| Compound | Space group | Case | Method | Lattice constant a [Å] | c-axis length [Å] | Volumetric mass density [g/cm^3] | Average nearest-neighbor distance ⟨d_NN⟩ [Å] | Minimum distance from In to its nearest neighbors [Å] | Distance from indium to the furthest atom in its first coordination sphere [Å] |
|---|---|---|---|---|---|---|---|---|---|
| InCuH₂O₂ | P-4m2 | at 2 GPa | GGA-PBE | 4.808 | 2.847 | 5.357 | 1.460 | 2.410 | 2.938 |